First-principles data

When zinc blende GaN with Sr on 12.5% of the cation sites and Sn on 12.5% of the cation sites (stress-free, one quasi-random Ga36Sr6Sn6N48 cell) is calculated with DFT (r2SCAN) (remark: the same calculation in HSE06 missed its lab check), the calculated band gap (counting any defect levels) is 0.67 eV.
We ran HSE06 on r²SCAN+rVV10 geometries on 2L Ga2Te3 (α-In2Se3 type, fourfold sides inward, AcBbA BcCaB) (sites labeled bottom to top, uppercase for anions and lowercase for cations) (remark: not checked against measurements; a layer's own planes slip at some shifts, so it may keep its form only by symmetry) and found that its calculated band gap is 0.66 eV.
We ran HSE06 on r²SCAN+rVV10 geometries on a CuInP2S6-type monolayer of CuGaP2S6 (relaxed from a polar start, dipole pointing up) (remark: not checked against measurements; another form is lower than the polar one) and found that its calculated band gap is 2.65 eV.
We ran DFT (PBEsol) on Ba/Mo-codoped ZrO2 in the antipolar Pbca phase, 3.12 cation% Ba and 3.12 cation% Mo (no applied stress, one SQS realization with cell contents Zr30BaMoO64) (remark: not checked against measurements) and found that its calculated band gap (counting any defect levels) is 1.56 eV.
When zinc blende Zn0.67Mg0.33O with Na on 8.33% of the cation sites and compensating vacancies on 4.17% of the O sites (stress-free, one quasi-random Zn28Mg16Na4O46 cell) is calculated with HSE06 on r²SCAN+rVV10 geometries (remark: this method missed its lab check), the calculated band gap (counting any defect levels) is 2.80 eV.
When La/W-codoped ZrO2 in the antipolar Pbca phase, 12.5 cation% La and 6.25 cation% W (no applied stress, one SQS realization with cell contents Zr26La4W2O64) is calculated with HSE06 on r²SCAN+rVV10 geometries (remark: not checked against measurements), the calculated band gap (counting any defect levels) is 3.85 eV.
When wurtzite GaN co-doped with Zn (8.33% of cation sites) and Si (8.33% of cation sites) ((0001) epitaxial film, -2% biaxial strain, alloy modeled by one Ga40Zn4Si4N48 SQS, polarization reversal of 48 formula units along the lowest path found without constraints) is calculated with HSE06 on r²SCAN+rVV10 geometries, the calculated band gap (at the transition state) is 3.01 eV.
We ran HSE06 on r²SCAN+rVV10 geometries on a bilayer of GaSe-type Ga2SSe (Se-Ga-Ga-S from the bottom) on SnS2 in AbC BaaB stacking (bottom-up stacking notation, uppercase anions, strained into a commensurate 1×1 cell) (remark: not checked against measurements) and found that its calculated band gap is 1.40 eV.
We ran hybrid DFT (HSE06) on Mg-doped monoclinic Hf0.75Zr0.25O2 (P21/c) with Mg on 3.12% of cation sites and charge-compensating vacancies on 1.56% of O sites (no applied stress, one SQS realization with cell contents Hf23Zr8MgO63) (remark: not checked against measurements) and found that its calculated band gap (counting any defect levels) is 5.25 eV.
We ran HSE06 on r²SCAN+rVV10 geometries on Sc-substituted polar orthorhombic HfO2 with Sc on 12.5% of cation sites and 3.12% of the O sites vacant to compensate it (Hf28Sc4O62 SQS supercell, one configuration, matched to the polar phase's (111) plane at +2% biaxial strain, own lowest-energy orientation) (remark: not checked against measurements) and found that its calculated band gap (counting any defect levels) is 5.20 eV.
We ran DFT (r2SCAN) on ZrO2 in the tetragonal P42/nmc structure with Ca replacing 6.25% of the cations, charge-balanced by vacancies on 3.12% of the O sites (Zr30Ca2O62 SQS supercell, one configuration, matched to the polar phase's (001) plane at 0% biaxial strain, own lowest-energy orientation) (remark: not checked against measurements; the tetragonal cell is distorted, and is tetragonal only on average) and found that its calculated band gap (counting any defect levels) is 4.39 eV.
We ran r²SCAN+rVV10 on the (11-20) 180° domain wall in R3c LiNbO3 (the Y wall) (remark: not checked against measurements) and found that its calculated band gap (of a single domain, on the supercell's k-mesh) is 4.02 eV, its calculated band gap (with the walls, on the supercell's k-mesh) is 3.54 eV, its valence-band offset relative to a single domain is 0.07 eV and its ΔE_CBM (vs. single domain) is -0.40 eV.
When AlN, layered hexagonal, buckling suppressed by constraint, cation-site dopants Zn (25%) and Mo (8.33%) (no applied stress, one SQS realization with cell contents Al32Zn12Mo4N48) is calculated with DFT (PBEsol) (remark: the same calculation in HSE06 missed its lab check; a structure wasn't relaxed in its final electronic state; an electronic state is unsure; a structure has almost no gap, so the k-mesh may be too coarse), the calculated band gap (counting any defect levels) is 0.00 eV.
When α-PbO2-type TiO2 with 1 Sr for Ti and 2 Ta for Ti in 16 formula units (lowest arrangement found, stress-free, space group P1) is calculated with HSE06 on r²SCAN+rVV10 geometries (remark: not checked against measurements; the α-PbO2-type cell is partly reconstructed; the α-PbO2-type cell's phonons weren't tested), the calculated band gap is 4.29 eV.
When the polar Pca2₁ phase of Hf0.5Zr0.5O2 with 6.25 cat.% Al and 3.12 cat.% W (fully relaxed, one Zr15Hf14Al2WO64 SQS, uniform switching through the tetragonal P4_2/nmc structure) is calculated with HSE06 on r²SCAN+rVV10 geometries (remark: the tetragonal structure is distorted), the calculated band gap (at the transition state) is 4.19 eV.
We ran HSE06 on r²SCAN+rVV10 geometries on Sr-Sn codoped zincblende AlN with 8.33% and 8.33% of the cations replaced, respectively (no applied stress, one SQS realization with cell contents Al40Sr4Sn4N48) (remark: this method missed its lab check) and found that its calculated band gap (counting any defect levels) is 2.85 eV.
When AlN, layered hexagonal, buckling suppressed by constraint, cation-site dopants Ca (16.7%) and Si (16.7%) (Al32Ca8Si8N48 SQS supercell, one configuration, coherent with wurtzite (0001) at +3% biaxial strain) is calculated with DFT (r2SCAN) (remark: the same calculation in HSE06 missed its lab check), the calculated band gap (counting any defect levels) is 2.87 eV.
When La-doped polar orthorhombic HfO2 (Pca2₁) with La on 12.5% of cation sites, compensating vacancies on 3.12% of O sites, and the dopants filling adjacent cation planes normal to b in turn (Hf28La4O62 cell, zero applied stress, homogeneous P reversal with polar → spacer and spacer → polar layer transformation) is calculated with HSE06 on r²SCAN+rVV10 geometries (remark: the band's highest image may be no saddle), the calculated band gap (at the transition state) is 4.89 eV.
When rock salt AlN with Li on 16.7% of the cation sites and Ta on 16.7% of the cation sites (stress-free, one quasi-random Al32Li8Ta8N48 cell) is calculated with HSE06 on r²SCAN+rVV10 geometries (remark: this method missed its lab check), the calculated band gap (counting any defect levels) is 1.94 eV.
When La-substituted polar orthorhombic Hf0.75Zr0.25O2 with La on 12.5% of cation sites and 3.12% of the O sites vacant to compensate it (no applied stress, one SQS realization with cell contents Hf21Zr7La4O62) is calculated with HSE06 on r²SCAN+rVV10 geometries (remark: not checked against measurements), the calculated band gap (counting any defect levels) is 5.54 eV.
We ran DFT-LDA on Be/Sn co-doped rocksalt AlN with 8.33% Be and 8.33% Sn on the cation sites (no applied stress, one SQS realization with cell contents Al40Be4Sn4N48) (remark: the same calculation in HSE06 missed its lab check) and found that its calculated band gap (counting any defect levels) is 3.32 eV.
We ran HSE06 on r²SCAN+rVV10 geometries on antipolar orthorhombic (Pbca) Hf0.5Zr0.5O2 with Be on 3.12% of the cation sites and compensating vacancies on 1.56% of the O sites (clamped to the polar phase's (111) plane at -2% biaxial strain, in its own lowest orientation, one quasi-random Zr16Hf15BeO63 cell) (remark: not checked against measurements) and found that its calculated band gap (counting any defect levels) is 5.49 eV.
We ran HSE06 on r²SCAN+rVV10 geometries on polar orthorhombic (Pca21) HfO2 with Cr on 12.5% of the cation sites and compensating vacancies on 3.12% of the O sites (stress-free, one quasi-random Hf28Cr4O62 cell, uniform polarization reversal through the tetragonal structure) (remark: the tetragonal structure is distorted) and found that its calculated band gap (at the transition state) is 4.20 eV.
When vacancy-compensated Ca-doped zinc-blende AlN (12.5% of cation sites substituted, 4.17% of N sites vacant) (no applied stress, one SQS realization with cell contents Al42Ca6N46) is calculated with HSE06 on r²SCAN+rVV10 geometries (remark: this method missed its lab check), the calculated band gap (counting any defect levels) is 1.98 eV.
We ran rev-vdW-DF2 on WS2, 6 layers, stacking sequence AbA/BcB/CaC/AbA/BcB/AbA (sites labeled bottom to top, uppercase for anions and lowercase for cations) (remark: not checked against measurements) and found that its calculated band gap is 0.99 eV.
When polar orthorhombic (Pca21) HfO2 with Gd on 6.25% of the cation sites and compensating vacancies on 1.56% of the O sites (clamped to the polar phase's (001) plane at +2% biaxial strain, in its own lowest orientation, one quasi-random Hf30Gd2O63 cell) is calculated with HSE06 on r²SCAN+rVV10 geometries (remark: not checked against measurements; 4f levels left out), the calculated band gap (counting any defect levels) is 4.98 eV.
We ran r²SCAN+rVV10 on vacancy-compensated Sr-doped Hf0.5Zr0.5O2 in the antipolar Pbca structure, 6.25% Sr on cation sites, 3.12% V_O on O sites (Hf15Zr15Sr2O62 SQS supercell, one configuration, matched to the polar phase's (001) plane at +2% biaxial strain, own lowest-energy orientation) (remark: not checked against measurements) and found that its calculated band gap (counting any defect levels) is 4.38 eV.
When an antiparallel-stacked InTe bilayer (GaSe structure) in AbbA/BaaB stacking (sites labeled bottom to top, uppercase for anions and lowercase for cations) is calculated with HSE06 on r²SCAN+rVV10 geometries (remark: not checked against measurements), the calculated band gap is 1.70 eV.
When polar orthorhombic (Pca21) Hf0.5Zr0.5O2 with Y on 6.25% of the cation sites and Ta on 6.25% of the cation sites ((001) film at 0% biaxial strain, one quasi-random Hf14Zr14Y2Ta2O64 cell, uniform polarization reversal with oxygen crossing the cation planes, through Pbcm) is calculated with HSE06 on r²SCAN+rVV10 geometries, the calculated band gap (at the transition state) is 5.27 eV.
We ran HSE06 on r²SCAN+rVV10 geometries on Ti-alloyed polar Pca2₁ Hf0.5Zr0.5O2 with Ti on 12.5% of cation sites (biaxially strained (+2%) (111) film, single Hf14Zr14Ti4O64 SQS, coherent polarization reversal, O-crossing path through Pbcm (cation planes traversed)) and found that its calculated band gap (at the transition state) is 4.51 eV.
We ran HSE06 on r²SCAN+rVV10 geometries on polar orthorhombic (Pca21) HfO2 with La on 3.12% of the cation sites, Y on 3.12% of the cation sites and compensating vacancies on 1.56% of the O sites (stress-free, one quasi-random Hf30LaYO63 cell, uniform polarization reversal through the tetragonal structure) (remark: the tetragonal structure is distorted) and found that its calculated band gap (at the transition state) is 5.57 eV.
When Mg/W co-doped rocksalt AlN with 25% Mg and 8.33% W on the cation sites (no applied stress, one SQS realization with cell contents Al32Mg12W4N48) is calculated with DFT-LDA (remark: the same calculation in HSE06 missed its lab check), the calculated band gap (counting any defect levels) is 0.78 eV.